First-principles data

rev-vdW-DF2 predicts that N(CH3)3 adlayer on the Al-terminated Al3Ti (110) facet (1.4 nm² cell) has a work function (0.7 per nm²) of 3.49 eV, a mean Bader charge per adsorbate (0.7 per nm²) of -0.11 e, a work function (1.4 per nm²) of 2.90 eV, a mean Bader charge per adsorbate (1.4 per nm²) of -0.13 e, a work function (2.1 per nm²) of 2.47 eV and a mean Bader charge per adsorbate (2.1 per nm²) of -0.14 e.
rev-vdW-DF2 predicts that single Au atom on free-standing monolayer 1H-TaS2 with a single Ta vacancy (where it lands, in a periodic sheet of 47 atoms) has a work function (on the atom's side) of 5.95 eV.
r²SCAN+rVV10 predicts that an inhibitor layer of trichloro(propyl)silane (bound by Si(nPr)Cl3 → SiC3H7Cl* + 2 Cl*) on clean Ru(0001) (1.57 nm² cell, 0.6 molecules per nm²) (remark: the first product reacted further) has a work function of 4.69 eV.
r²SCAN+rVV10 predicts that pseudomorphic Ti on bare TiN(111), ending in Ti (3 monolayers) (remark: the slab's magnetism may be an artefact) has a work function of 4.04 eV, a shortest distance from the first layer to substrate Ti of 2.91 Å, a magnitude of the top layer's Hirshfeld spin moment per atom of 1.36 μB and a top layer's d-band centre relative to the Fermi level of 1.09 eV.
r²SCAN predicts that an unsupported (100) film with a thickness of 3 nm, made of molybdenum (Im-3m, No. 229) (19 atomic layers) (remark: this method missed its lab check on elements' work functions) has a work function of 3.73 eV.
r²SCAN+rVV10 gives a pseudomorphic Pt film on Pd(110) (3 monolayers) (remark: the program warned about an electronic state; the slab's magnetism may be an artefact) a work function of 5.38 eV, a shortest distance from the first layer to substrate Pd of 2.74 Å, a Bader charge per atom of the first layer of -0.07 e, a magnitude of the top layer's Hirshfeld spin moment per atom of 0.35 μB and a top layer's d-band centre relative to the Fermi level of -2.33 eV.
r²SCAN+rVV10 gives initially unpassivated copper (100) surface with chlorine adsorbed to an areal density of 15.8 atoms/nm² (1.01 nm² cell) (remark: a rebuilt layer, which a real surface needn't reach; this method missed its lab check on level shifts) a work function of 5.69 eV and a change in work function from the unmodified surface of 1.10 eV.
PBEsol on rescaled r²SCAN geometries gives an unsupported (100) film with a thickness of 0.43 nm, made of nickel monoaluminide (Pm-3m, No. 221) (3 atomic layers, both faces Al-terminated) (remark: this method missed its lab check on elements' work functions) a work function of 4.17 eV.
rev-vdW-DF2//r²SCAN+rVV10 predicts that initially unpassivated silver (100) surface with bromine adsorbed to an areal density of 12.0 atoms/nm² (1.33 nm² cell) (remark: a rebuilt layer, which a real surface needn't reach; r2SCAN+rVV10 missed its lab check on level shifts) has a work function of 5.63 eV and a change in work function from the unmodified surface of 1.10 eV.
r²SCAN+rVV10 gives a pseudomorphic Ti film on Au(111) (2 monolayers) a work function of 4.12 eV, a shortest distance from the first layer to substrate Au of 2.78 Å, a magnitude of the top layer's Hirshfeld spin moment per atom of 1.35 μB and a top layer's d-band centre relative to the Fermi level of 1.26 eV.
r²SCAN+rVV10 gives pseudomorphic Co on Pd(100) (3 monolayers) (remark: the slab's magnetism may be an artefact) a work function of 4.06 eV, a shortest distance from the first layer to substrate Pd of 2.59 Å, a Bader charge per atom of the first layer of 0.21 e, a magnitude of the top layer's Hirshfeld spin moment per atom of 2.00 μB and a top layer's d-band centre relative to the Fermi level of -1.79 eV.
r²SCAN+rVV10 predicts that a pseudomorphic V film on Mg(0001) (3 monolayers) has a work function of 3.49 eV, a shortest distance from the first layer to substrate Mg of 2.98 Å, a magnitude of the top layer's Hirshfeld spin moment per atom of 2.33 μB and a top layer's d-band centre relative to the Fermi level of 0.88 eV.
r²SCAN+rVV10 predicts that one Cu atom adsorbed on free-standing monolayer graphene with a pentagon-heptagon grain boundary of tilt angle 21.8° (where it lands, in a periodic sheet of 96 atoms) has a work function (on the atom's side) of 4.26 eV.
RPBE on rescaled r²SCAN geometries predicts that an unsupported (110) film with a thickness of 0.68 nm, made of moly disilicide (I4/mmm, No. 139) (3 atomic layers, with 5.6 H atoms/nm² adsorbed in an ordered layer on the top face) (remark: this method missed its lab check on elements' work functions) has a work function (mean of the top and bottom faces) of 4.62 eV.
PBEsol on rescaled r²SCAN geometries gives a free-standing 3.04 nm thick (110) film of Ta (Im-3m) (13 atomic layers) (remark: this method missed its lab check on elements' work functions) a work function of 4.83 eV.
RPBE on rescaled r²SCAN geometries predicts that an unsupported (111) film with a thickness of 0.4 nm, made of zirconium(III) nitride (Fm-3m, No. 225) (3 atomic layers, both faces Zr-terminated) (remark: this method missed its lab check on elements' work functions) has a work function of 4.21 eV.